Simulation summary

LAK gives the scandium iridium germanide Sc4Ir7Ge6 [#229] (r2SCAN structure) a ⟨vF⟩ of 3.40 ×10⁵ m/s. r2SCAN gives the bismuth platinum telluride BiPtTe [#198] (r2SCAN structure) (remark: without dispersion, so weakly bound layers or chains may lie too far apart) a ⟨vF⟩ of 5.88 ×10⁵ m/s. HSE06 predicts that the tantalum rhodium silicide TaRhSi [#62] (r2SCAN structure, axes b < a < c) has a ⟨vF⟩ of 3.80 ×10⁵ m/s. PBEsol gives the niobium cobalt silicide NbCoSi [#62] (r2SCAN structure, axes b < a < c) a ⟨vF⟩ of 2.21 ×10⁵ m/s. r2SCAN gives famatinite Cu3SbS4 [I-42m] (r2SCAN structure) (remark: it has a gap, or nearly one, in some functional, so may be no metal) a ⟨vF⟩ of 2.51 ×10⁵ m/s. LAK gives the palladium thallium arsenide Pd5TlAs [#123] (r2SCAN structure) a ⟨vF⟩ of 6.91 ×10⁵ m/s. r²SCAN with spin–orbit coupling gives the calcium palladium antimonide Ca2Pd3Sb4 [#139] (r2SCAN structure) a ⟨vF⟩ of 5.78 ×10⁵ m/s. PBEsol predicts that CaPtGa intermetallic [#62] (r2SCAN structure, axes b < a < c) has a ⟨vF⟩ of 5.31 ×10⁵ m/s. r²SCAN with spin–orbit coupling predicts that LuNiGa2 intermetallic [#63] (r2SCAN structure, axes a < c < b) has a ⟨vF⟩ of 5.95 ×10⁵ m/s. LAK gives NiSbSe [#198] (r2SCAN structure) a ⟨vF⟩ of 3.89 ×10⁵ m/s. HSE06 gives the zirconium tin nitride Zr5Sn3N [#193] (r2SCAN structure) a ⟨vF⟩ of 3.81 ×10⁵ m/s. r²SCAN with spin–orbit coupling predicts that the lanthanum nickel boride La2Ni5B4 [#12] (r2SCAN structure, axes b < c < a) has a ⟨vF⟩ of 3.14 ×10⁵ m/s. r²SCAN with spin–orbit coupling gives FeSi-type PdGa (r2SCAN structure) a ⟨vF⟩ of 7.10 ×10⁵ m/s. LAK gives CaCd2 [P63/mmc] (r2SCAN structure) a ⟨vF⟩ of 6.99 ×10⁵ m/s. LAK predicts that beta-MoB [Cmcm] (r2SCAN structure, axes c < a < b) has a ⟨vF⟩ of 7.08 ×10⁵ m/s. r²SCAN with spin–orbit coupling gives pyrite-type copper ditelluride (r2SCAN structure) a ⟨vF⟩ of 4.09 ×10⁵ m/s. r²SCAN with spin–orbit coupling gives the yttrium germanide Y5Ge3 [#193] (r2SCAN structure) a ⟨vF⟩ of 2.41 ×10⁵ m/s. LAK gives the lithium strontium antimonide Li4Sr3Sb4 [#71] (r2SCAN structure, axes a < b < c) (remark: without dispersion, so weakly bound layers or chains may lie too far apart; its Fermi surface is small, so slight doping could change this greatly) a ⟨vF⟩ of 3.45 ×10⁵ m/s. r²SCAN with spin–orbit coupling gives MoSi2-type Au2Al [I4/mmm] (r2SCAN structure) (remark: the lattice has imaginary phonons at 295 K in one or more functionals) a ⟨vF⟩ of 12.6 ×10⁵ m/s. HSE06 gives the yttrium silver silicide YAgSi [#189] (r2SCAN structure) a ⟨vF⟩ of 3.85 ×10⁵ m/s. LAK gives SrPtGe3 [I4mm] (r2SCAN structure) a ⟨vF⟩ of 8.34 ×10⁵ m/s. PBEsol gives KHg2 intermetallic [#74] (r2SCAN structure, axes a < b < c) a ⟨vF⟩ of 6.73 ×10⁵ m/s. r2SCAN predicts that filled β-Mn-type Mo3Pd2N (r2SCAN structure) has a ⟨vF⟩ of 2.36 ×10⁵ m/s. r2SCAN gives Sc2Ir intermetallic [#227] (r2SCAN structure) a ⟨vF⟩ of 1.28 ×10⁵ m/s.